First-principles data

Q: What does RPBE//r2SCAN+rVV10 give for the ligand transfer F* + SnCl4 → Cl* + SnFCl3, which hands Cl to a top Al atom (originally bonded to 3 O and 3 F) on fluorinated α-Al2O3(0001) with 15.3×10¹⁴ F/cm² (A = 1.37 nm² per surface cell) (remark: not checked against measurements; a surface atom is also pulled from its site)?
A: The E(adsorbed products) − E(separated reactants) is 2.21 eV.

Task: estimate the r2SCAN+rVV10//rev-vdW-DF2 result for the splitting of surface-bound NH3 into surface-bound NH2 and H on the iridium (111) surface already carrying 1.2 cyclopentadienyl ligands per square nanometer (lateral cell area: 1.61 nm²) (remark: the same calculation in rev-vdW-DF2 missed its lab check on clean surfaces' barriers).
Answer: energy barrier for the surface reaction from the adsorbed initial state 1.32 eV and reverse barrier referenced to the products adsorbed separately 1.12 eV

Q: What does r2SCAN+rVV10 give for a bilayer of GaSe-type GaInSe2 (Se-Ga-In-Se from the bottom) on ZrSe2 midway between AbC AbbA and AbC BccB stacking (atomic planes listed from the bottom, A/B/C for anions, layers strained to share one in-plane unit cell) (remark: not checked against measurements)?
A: The energy relative to AbC AbbA stacking is 23.50 meV per unit cell, the vertical separation between the closest atomic planes of neighboring layers is 3.301 angstrom and the potential step (top vacuum minus bottom vacuum) is -235.0 mV.

Task: estimate the rev-vdW-DF2 on r2SCAN+rVV10 geometries result for one Ne atom in amorphous Y2Si2O7 (at one cell's lowest site, centred 2.56 Å from the nearest atom of the undisturbed glass, closest contact Ne to O 2.60 Å) (remark: not checked against measurements; a learned potential made the glass).
Answer: incorporation energy E_inc (free-gas reference, negative means bound) 0.13 eV

Q: What does HSE06 give for a Ge atom (bonded to 1 F at 1.82 Å and 3 Ge at 2.42 to 2.58 Å; bonded to the added F; 0.8 Å into the Ge from the interface) at a Ge dangling bond (backed by three Ge) with added F (charge 0; at the interface) in a stack of HfO2/Ge(001) (remark: one small model of the interface)?
A: The Ge IAO charge (ground state) is 0.48 e.

Q: What does r2SCAN on r2SCAN+rVV10 geometries give for the adsorbed product of the step O-H* + MgCp2 → O-Mg(C5H5)* + CpH on hydroxylated ZnO(10-10) surface of wurtzite with 3.0 terminal OH, 3.0 bridging OH and 3.0 H2O molecules per nm² (surface concentration Γ = 0.75 nm⁻²) (remark: the product may have lower forms)?
A: The E_vac(with adsorbate) − E_vac(without adsorbate) is 0.50 eV.

Task: estimate the ωB97X-D3(BJ) result for an intermediate of the gas-phase silylation Pt(acac)2 + SiH2Cl2 → Pt(SiHCl2)(acac) + Hacac (singlet, whose only reacting bonds are the old Pt-O and the new Pt-Si; Hacac: acetylacetone (enol), acac: acetylacetonate).
Answer: distance between the Pt and O atoms whose bond is broken in the reaction 1.99 angstrom, Mayer bond order (MBO) of the Pt–O bond cleaved during the reaction 0.95, distance between the H and Si atoms whose bond is broken in the reaction 2.54 angstrom, Mayer bond order (MBO) of the H–Si bond cleaved during the reaction 0.09, platinum–silicon distance for the bond that the reaction forms 2.27 angstrom and Mayer bond order (MBO) of the Pt–Si bond created during the reaction 0.97

Q: What does r2SCAN-D4/SMD//B3LYP-D4 give for Al–O bond cleavage in AlF2(H2O)-OAl(OH)2(H2O) (a cluster model of Al2O3) by H3PO4 in aqueous solution (explicit solvation by 3 further H2O, 1 mol dm⁻³ etchant, mechanism in which the metal first coordinates the new ligand) (remark: this method missed its lab check; the metal has fewer neighbors than in many solids, so may react far more easily than its film; the metal may hold too few waters; ωB97M-V's barriers on metals are below measured ones; forms with a further bridge, which can be much lower, were left out)?
A: The maximum Gibbs energy rise from the reactants or any minimum to a later transition state at 25 °C is 38.5 kJ/mol and the log10 of the per-bond transition state theory rate in s⁻¹ at 25 °C in 1 M etchant is 6.1.

Q: What does optB86b-vdW on r2SCAN geometries give for Li_Al in AlTi2C (P6_3/mmc) (remark: not checked against measurements; a structure wasn't relaxed in its final electronic state)?
A: The solution energy of Li relative to bulk Li and bulk Al is 1.82 eV.

Task: estimate the rev-vdW-DF2 result for the reaction Cu(CH3CH(CH2)CH3)* + H* → Cu* + CH3CH(CH3)CH3* on Al/Cu-terminated η2-CuAl(001) (axes b < c < a) (remark: this method puts whole depositions too far uphill).
Answer: reaction energy at infinite separation of the adsorbed species 0.04 eV

Task: estimate the HSE06 result for Al on Si's site next to interstitial Na in alpha-quartz SiO2 (P3221) (charge +1, spin 1/2, about C1 symmetry, nucleus: Si with 4 O at 1.59 to 1.68 Å, 1.68 Å from the atom with the most spin) (remark: HSE06, which gave the structure, may spread the hole too far).
Answer: ∫(ρ↑ − ρ↓) dV over the atom's Voronoi cell -0.008 electrons, s contribution to the site's PAW-sphere spin magnetisation -0.003 electrons, p-orbital spin population in the atom's PAW sphere -0.007 electrons and Nd↑ − Nd↓ in the atom's PAW sphere -0.002 electrons

Task: estimate the r2SCAN-D4/SMD//B3LYP-D4 with no outer waters result for the reaction [Ge(OH)4] + C6H6O ⇌ [Ge(C6H5O)(OH)3(H2O)] in aqueous solution (ligand, in any protonation state: phenolate) (remark: not checked against measurements, and ωB97M-V/SMD's mean absolute error on binding constants is 9.3 log units).
Answer: base-10 logarithm of the equilibrium constant at 25 °C -6.4

Q: What does PBEsol on HSE06 geometries give for C on O's site next to Mg on Hf's site in monoclinic HfO2 (P21/c) (charge -1, spin 1/2, on the O site with 3 Hf at a mean 2.08 Å, about C1 symmetry, nucleus: C with 1 O at 1.39 Å, 2 Hf at 2.21 to 2.47 Å and 1 Mg at 2.34 Å, part of the defect and with the most spin) (remark: this charge is never the stable one)?
A: The A_iso(¹³C) is 46.8 MHz, the b(¹³C) (where A∥ = a + 2b) is 53.2 MHz and the ∫(ρ↑ − ρ↓) dV over the atom's Voronoi cell is 0.586 electrons.

Task: estimate the binary-encounter-Bethe (BEB) theory on G0W0 levels//ωB97X-D3(BJ) result for gaseous MoCl(NMe2) (name: chloro(dimethylamido)molybdenum) (remark: not checked against measurements).
Answer: maximum total ionisation cross section by electron impact 18.4 Å² and incident electron energy at maximum ionization cross section 69 eV

Q: What does DD-PBE0 on HSE06 geometries give for Os_Al in 2H-AlN (charge -2, spin 3/2, about C3v symmetry, nucleus: N with 3 Al at 1.82 Å and 1 Os at 2.10 Å, 2.1 Å from the atom with the most spin)?
A: The ¹⁴N Fermi contact hyperfine constant is 0.05 MHz, the ¹⁴N anisotropic hyperfine constant b (A∥ = a + 2b) is -0.87 MHz, the ¹⁴N NQCC is 1.66 MHz and the ∫(ρ↑ − ρ↓) dV over the atom's Voronoi cell is 0.100 electrons.

Task: estimate the LDA result for perovskite BaTiO3 with 1 Nd for Ba and 1 Al for Ti in 8 formula units (one quasi-random cell, stress-free, space group R3m, pseudocubic axes a ≤ b ≤ c) (remark: not checked against measurements).
Answer: unit-cell edge length a 3.918 angstrom, cell length b 3.918 angstrom, c lattice parameter 3.918 angstrom, volume per formula unit 60.13 Å^3, average cation–anion–cation bond angle between linked octahedra 175.4 deg and maximum lattice angle deviation from 90° 0.1 deg

Q: What does LAK on r2SCAN geometries give for an In atom (with a share of the trapped electrons; neighbours O at 2.03, 2.10 and 2.21 Å; nearest metal In at 2.71 Å; 3.85 Å from the defect) at interstitial H (charge -1; as a hydroxyl; nearest metals Zn at 2.4 Å, Zn at 2.7 Å, In at 2.7 Å, In at 2.9 Å and In at 2.9 Å) in amorphous In-Ga-Zn oxide (In:Ga:Zn = 3:1:1) (remark: such values missed their lab check, which had only other elements; a learned potential made the glass; metals trap two of the electrons, and in HSE06 such forms are almost never as stable as charge +1; includes a lasting rearrangement of the glass)?
A: The quadrupole coupling constant C_Q of ¹¹⁵In is 277 MHz and the quadrupolar asymmetry is 0.77.

Q: What does RPBE on rescaled r2SCAN geometries give for a free-standing 0.2 nm thick (11-20) film of Ni2Al3 (P-3m1) (1 atomic layer, 300 K, current along [0001]) (remark: not checked against measurements)?
A: The Sharvin conductance per unit width with EF shifted by -0.2 eV is 2.84 G₀/nm, the Sharvin conductance per unit width with EF shifted by -0.1 eV is 3.49 G₀/nm, the Sharvin conductance per unit width with EF shifted by +0.1 eV is 2.97 G₀/nm and the Sharvin conductance per unit width with EF shifted by +0.2 eV is 3.29 G₀/nm.

Q: What does spin-polarized r2SCAN+rVV10 on geometries relaxed without spin give for a shorted capacitor of polar (Pca21) Hf0.5Zr0.5O2 (001) between Ta-ended TaN(111) electrodes (8 cation planes thick, ordered alloy, rock-salt TaN strained to fit the film, abrupt single-domain model, polarization counted from cubic fluorite, with 1/2 H added for each outermost cation at its top interface) (remark: not checked against measurements; an electrode reconstructed)?
A: The energy asymmetry between the polar states, E(Pup) − E(P_down) is -0.27 J m⁻².

Task: estimate the PBEsol on rescaled r2SCAN geometries result for He trapped at a vacancy of Ti in TiC (Fm-3m) (remark: not checked against measurements; the lone vacancy reconstructs, with host C displaced off the lattice sites).
Answer: log₁₀(N_vac/N_host) for a trapped He fraction of 0.5 at T = 100 °C -39.2, log₁₀(N_vac/N_host) for a trapped He fraction of 0.5 at T = 400 °C -21.6 and log₁₀(N_vac/N_host) for a trapped He fraction of 0.5 at T = 800 °C -13.4

Q: What does r2SCAN with a full core hole give for an O atom (neighbours Ga at 1.84 Å (which has 4 O), Ga at 1.88 Å (4 O), Zn at 2.06 Å (4 O), Zn at 2.44 Å (4 O)) in a-InGaZnO (In:Ga:Zn = 1:1:2) (no defects, quench #5, broadening = 1 eV, energy calibrated to expt. ZnO peak) (remark: not checked against measurements; a learned potential made the glass)?
A: The O K-edge XAS cross section at the maximum of the sole peak is 1.69 Mb.

Task: estimate the r2SCAN+rVV10//rev-vdW-DF2 result for AlH3(N(CH3)3) adsorbed on Rh(111) precovered with 1.9 acac per nm² (1.57 nm² cell, acac: acetylacetonate) (remark: the same calculation in rev-vdW-DF2 missed its lab check on clean surfaces; it may split as it lands; the slab's lower magnetic state isn't used).
Answer: adsorbate binding energy (negative = attractive) -4.24 eV

Task: estimate the G0W0@ωB97X-D3(BJ)//ωB97X-D3(BJ) result for gaseous ZrCpF2 (name: (cyclopentadienyl)difluorozirconium) (remark: not checked against measurements).
Answer: BE of occupied level 7 (levels counted from the highest, degeneracies grouped) 13.9 eV, BE of occupied level 8 (levels counted from the highest, degeneracies grouped) 13.9 eV, BE of occupied level 9 (levels counted from the highest, degeneracies grouped) 14.2 eV, BE of occupied level 10 (levels counted from the highest, degeneracies grouped) 14.3 eV, BE of occupied level 11 (levels counted from the highest, degeneracies grouped) 14.3 eV and BE of occupied level 12 (levels counted from the highest, degeneracies grouped) 14.7 eV

Q: What does HSE06 give for a Ge_Ga-Ti_Ga pair in beta-Ga2O3 (charge +1, spin 1/2, on the Ga site with 4 O at a mean 1.84 Å and the Ga site with 6 O at a mean 2.00 Å, about C1 symmetry, nucleus: Ga with 4 O at 1.82 to 1.88 Å, 3.32 Å from the atom with the most spin) (remark: rough, as it's sensitive to the k-mesh; the isotropic part lacks core polarization)?
A: The isotropic hf interaction constant a of ⁶⁹Ga is 44.4 MHz and the ⁶⁹Ga anisotropic hyperfine parameter b (A∥ = a + 2b) is 1.32 MHz.

Q: What does transition-state theory on rev-vdW-DF2//r2SCAN+rVV10 give for the reaction H2O → OH* + H* (dissociative adsorption) on Pd(111) surface, no adsorbates or surface termination groups (lateral cell area of 1.05 nm²) (remark: r2SCAN+rVV10 missed its lab check on barriers; its electronic state is in doubt)?
A: The log10 of the reaction rate per free site in s⁻¹ from the gas at 1 Torr and 100 °C is -4.9, the log10 of the reaction rate per free site in s⁻¹ from the gas at 1 Torr and 200 °C is -3.3, the log10 of the reaction rate per free site in s⁻¹ from the gas at 1 Torr and 300 °C is -2.2, the log10 of the reaction rate per free site in s⁻¹ from the gas at 1 Torr and 400 °C is -1.4, the base-10 logarithm of the rate constant (s⁻¹) at 100 °C, with the adsorbed state as the initial state is -0.2 and the base-10 logarithm of the rate constant (s⁻¹) at 200 °C, with the adsorbed state as the initial state is 2.3.

Q: What does r2SCAN+rVV10 on rev-vdW-DF2 geometries give for an ordered monolayer of the thiol C12H10S (R-SH → RS* + ½ H2, R = biphenyl-4-yl) on bare Co(0001) (3.17 molecules per nm², 1 per cell) (remark: not checked against measurements; uncertain by about 0.2 μB)?
A: The adsorption-induced change in the spin magnetic moment of the ferromagnetic slab is 0.2 μB per molecule.

Q: What does r2SCAN give for a-In-Ga-O (In:Ga = 1:2) containing an O_i defect (site whose relaxed q = 0 state is a peroxy group, bonds in Å: first O to Ga 1.95 and In 2.25, second O to Ga 1.97 and In 2.30) (remark: a learned potential made the glass; not checked against measurements, and a related check on crystals missed; a single hole may be bound too weakly; one site in one model; includes a lasting rearrangement of the glass; a lower form of another sort isn't counted)?
A: The correlation energy U including structural relaxation is -0.69 eV.

Task: estimate the harmonic transition-state theory on RPBE//rev-vdW-DF2 result for the elementary step Si2H6* → 2 SiH3* over Ru(0001) in the presence of 1.9 coadsorbed acac ligands per nm² (1.59 nm² cell, acac: acetylacetonate) (remark: an adsorbate has partly split; it may split as it lands; the barrier may be too high, as the path starts above the reactants' lowest state; an earlier saddle may be higher).
Answer: 200 °C forward rate constant, log10(k/s⁻¹) 4.7, 300 °C forward rate constant, log10(k/s⁻¹) 6.2 and 400 °C forward rate constant, log10(k/s⁻¹) 7.1

Q: What does PBEsol ΔSCF on r2SCAN+rVV10 geometries give for a C atom (bonded to 2 H and 2 C; one of 2 alike) of intact adsorbed BuSH on clean (110) surface of NiAl (surface concentration Γ = 1.08 nm⁻²) (remark: not checked against measurements; the hole is probably overscreened in this small cell)?
A: The core-level C 1s binding-energy shift (relative to C bonded to 2 H and 2 C in gaseous BuSH, the lower in binding energy of 2 such, after adding the adsorbate-free surface's work function) is -0.78 eV.

Q: What does rev-vdW-DF2 give for the band of the C-C stretch of CH bonded to two C and Mo (mixed with the bend of CH bonded to two C and two Mo; the highest in wavenumber of 3 such; 2 modes per cell) at the reacting site after the step aniline → NHPh* + H* (aniline dissociates at a bond to H) on bare (110)-oriented Mo (A_cell = 1.1 nm²) (remark: not checked against measurements; the product may have lower forms)?
A: The IIR per cell (E ⊥ surface) is 1.5 km/mol.

Q: What does r2SCAN+rVV10 give for F in place of O at the 180° domain wall on (100) in tetragonal BaTiO3 (with a and b clamped to SrTiO3, charge +1, defect at (0.5, 0.5, 0) of the non-polar parent's cell, one defect per 65 Å² of wall) (remark: not checked against measurements; the defect partly reverses its neighbours; uncorrected for its images' field, which can attract the wall)?
A: The E_bind (defect–wall, positive when attractive) is 0.031 eV and the energy difference between the two domains (absolute value) is 0.000 eV.

Q: What does r2SCAN with half a core hole give for an O atom (neighbours Ga at 1.92 Å (which has 5 O), Zn at 1.94 Å (4 O), Zn at 2.08 Å (5 O), In at 2.36 Å (6 O)) in amorphous InGaZnO4 cooled from the melt at 270 K/ps (no defects, quench #7, broadening = 1 eV, energy calibrated to expt. ZnO peak) (remark: such values missed their lab check; a learned potential made the glass)?
A: The O K-edge XANES onset energy at σ = 0.25 Mb is 532.10 eV, the O K-edge XAS intensity-weighted average energy (IWAE, 528–548 eV) is 539.02 eV, the oxygen K-edge absorption peak energy (1st of 3 peaks) is 534.4 eV, the photon energy of O K-edge absorption peak 2 of 3 is 539.2 eV and the position of the 3rd of 3 oxygen K-edge X-ray absorption peaks is 542.0 eV.